First-principles data

Cs2Ni3S4 [Fmmm], (110) surface, 5.0 Å film by r2SCAN+rVV10 (remark: doubtful: it includes the strain energy of another functional's geometry) → surface energy 0.8 J/m2